Calculations on manganese substituted for silicon at the (131) twin boundary in C54-structured TiSi2 (one solute atom per 0.73 nm², with a the shortest axis and c the longest) with RPBE (remark: not checked against measurements) yield a segregation energy at the most stable site, relative to a substitutional site in bulk TiSi2 (negative = favorable segregation) of -0.75 eV.